Calculated properties

| compound | functional | remark | result |
|---|---|---|---|
| a-Hf14.8Si13.4Al6.2O65.6 | r2SCAN meta-GGA | a learned potential made the glass | static dielectric constant 9.29 |
| a-Si30.9B8.2O34.7N26.2 | r²SCAN with HSE06's shift | a learned potential made the glass | computed Eg (Tauc) 5.27 eV; n (λ = 633 nm) 1.693 |
| a-Nb27.1Si1.7O71.2 | r²SCAN+rVV10 | a learned potential made the glass | mean coordination of the cations 5.36; bond length (mean) 1.930 Å; ΔEf -2.84 eV/atom |
| amorphous P15Ge8Te42Se35 | r²SCAN+rVV10 | a learned potential made the glass | mass density ρm 4.791 g/cm3; modulus of elasticity 18.5 GPa; average coordination number 2.39; bond length (mean) 2.519 Å; ΔEf 0.0325 eV/atom |
| a-Al23Ta10.3Hf2.1O64.5 | r²SCAN+rVV10 | a learned potential made the glass | mass density ρm 5.481 g/cm3; modulus of elasticity 145 GPa; mean coordination of the cations 5.08; bond length (mean) 1.889 Å; ΔEf -3.18 eV/atom |
| amorphous Si22In20Se58 | r²SCAN+rVV10 | a learned potential made the glass | mass density ρm 4.272 g/cm3; modulus of elasticity 19.3 GPa; average coordination number 2.70; bond length (mean) 2.454 Å; ΔEf -0.442 eV/atom |
| a-SiTe (atomic ratio Si:Te = 41:59) | r²SCAN with HSE06's shift | a learned potential made the glass | n (λ = 1550 nm) 3.051 |
| a-SiC:H (17 at.% Si, 33 at.% C and 50 at.% H, ρ = 2.087 g/cm³) | r²SCAN with HSE06's shift | a learned potential made the glass; this method failed a lab check: refractive index | n (λ = 633 nm) 2.110 |
| a-Si25.8Mg12.1B3.8O36.2N22.2 | r²SCAN with HSE06's shift | a learned potential made the glass | computed Eg (Tauc) 5.21 eV; n (λ = 633 nm) 1.744 |
| a-B17.8Si13.3Na10.4O58.5 | r²SCAN+rVV10 | a learned potential made the glass | mass density ρm 2.196 g/cm3; modulus of elasticity 40.3 GPa; mean coordination of the cations 3.95; bond length (mean) 1.810 Å; ΔEf -2.65 eV/atom |
| a-Ta11.3Ti8.4Zr7.1La5.5O67.6 | r²SCAN+rVV10 | a learned potential made the glass | mass density ρm 6.296 g/cm3; modulus of elasticity 110 GPa; mean coordination of the cations 6.23; bond length (mean) 2.116 Å; ΔEf -3.38 eV/atom |
| a-Si21.8Mg10.2B5.6O62.3 | r²SCAN+rVV10 | a learned potential made the glass | mass density ρm 2.458 g/cm3; modulus of elasticity 70.5 GPa; mean coordination of the cations 4.06; bond length (mean) 1.724 Å; ΔEf -2.90 eV/atom |